Q: What does HISS give for an O vacancy with added H near the interface of orthorhombic Hf0.5Zr0.5O2(100) on amorphous SiO2 (0.7 Å into the orthorhombic Hf0.5Zr0.5O2 from interface 1) (remark: one site in one model; one charge is only metastable; the same calculation in HSE06 missed its lab check)?
A: The position of the 0/-1 level above the valence-band top of orthorhombic Hf0.5Zr0.5O2 is 6.64 eV.